Crystal & Space group & Functional & Remark & Enthalpy of formation [eV atom⁻¹] \\
\hline
Pb$_3$Se$_5$TeZn$_3$ & P3m1 & DFT (LDA) & doubtful: it includes the strain energy of another functional's geometry & -0.35 \\
F$_2$HLi$_3$ & Immm & DFT-HSE06 & doubtful: it includes the strain energy of another functional's geometry & -2.19 \\